DFT results

1. orthorhombic Tl2BF8 (space group C222): r2SCAN formation energy from the elements -2.34 eV atom⁻¹
2. orthorhombic AlAu4Sr (space group Cmcm): r2SCAN formation energy from the elements -0.50 eV atom⁻¹
3. monoclinic SrBa2B2S6 (space group C2/m): r²SCAN+rVV10 formation energy from the elements -1.62 eV atom⁻¹
4. orthorhombic Ga4InI5 (space group Immm): r²SCAN+rVV10 formation energy from the elements -0.30 eV atom⁻¹
5. Ba2Cu2Se2S (space group C2/m): r²SCAN+rVV10 formation energy from the elements -1.42 eV atom⁻¹
6. orthorhombic AuRhTi (space group Cmcm): r2SCAN formation energy from the elements -0.60 eV atom⁻¹
7. monoclinic Co2NbTa (space group P21/m): r2SCAN formation energy from the elements -0.10 eV atom⁻¹
8. monoclinic IrNiAs6 (space group C2/m): r2SCAN formation energy from the elements -0.31 eV atom⁻¹
9. tetragonal ThCs2I2Br4 (space group I4/mmm): r²SCAN+rVV10 formation energy from the elements -1.93 eV atom⁻¹
10. Sr2MnIr3Ge4 (space group P-4m2): r2SCAN formation energy from the elements -0.58 eV atom⁻¹
11. triclinic C28H22N8O6 (space group P-1): r²SCAN+rVV10 formation energy from the elements -0.15 eV atom⁻¹
12. In2S3 (space group P61): r²SCAN+rVV10 formation energy from the elements -0.73 eV atom⁻¹; vs lab value: In2S3 (I41/amd): formation enthalpy = -355.8 kJ/mol (298 K)
13. orthorhombic Zn6Ir11B6 (space group Pmmm): r2SCAN formation energy from the elements -0.31 eV atom⁻¹
14. monoclinic AgNa2F6 (space group P21/c): r2SCAN formation energy from the elements -1.92 eV atom⁻¹
15. Hf3Zr3VBi2 (space group P-62m): r2SCAN formation energy from the elements -0.26 eV atom⁻¹
16. rhombohedral Ca3Sr5Te8 (space group R-3m): r²SCAN+rVV10 formation energy from the elements -1.99 eV atom⁻¹
17. orthorhombic Zn2La5 (space group Ibam): r2SCAN formation energy from the elements -0.15 eV atom⁻¹
18. orthorhombic ZnPd6Sc5 (space group Immm): r2SCAN formation energy from the elements -0.85 eV atom⁻¹
19. orthorhombic GaIn4Mg (space group Pmmm): r2SCAN formation energy from the elements -0.02 eV atom⁻¹
20. orthorhombic PuAgO3 (space group Pnma): r²SCAN+U formation energy from the elements -2.12 eV atom⁻¹
21. Hf3Ir2Sn3 (space group P-62m): r2SCAN formation energy from the elements -0.62 eV atom⁻¹
22. monoclinic Np2CuLi3Se6 (space group C2/m): r2SCAN formation energy from the elements -1.34 eV atom⁻¹
23. tetragonal RhMnTiHf (space group P4mm): r2SCAN formation energy from the elements -0.54 eV atom⁻¹
24. Y4CoPd (space group C2/c): r2SCAN formation energy from the elements -0.30 eV atom⁻¹
25. orthorhombic Zr3Sc5 (space group Pmm2): r2SCAN formation energy from the elements 0.01 eV atom⁻¹
26. rhombohedral Ga3In3Mg (space group R-3): r2SCAN formation energy from the elements 0.04 eV atom⁻¹
27. Heusler InPd2Gd: r2SCAN formation energy from the elements -0.81 eV atom⁻¹
28. tetragonal MgTlRbF4 (space group I4mm): r2SCAN formation energy from the elements -3.06 eV atom⁻¹
29. monoclinic Ba2O2F2 (space group C2/m): r2SCAN formation energy from the elements -3.09 eV atom⁻¹
30. orthorhombic Al4FeSc (space group Pmma): r2SCAN formation energy from the elements -0.34 eV atom⁻¹
31. RbC2N3 (space group P21/c): r2SCAN formation energy from the elements -0.25 eV atom⁻¹
32. monoclinic C13H14N2O4 (space group P21): r²SCAN+rVV10 formation energy from the elements -0.29 eV atom⁻¹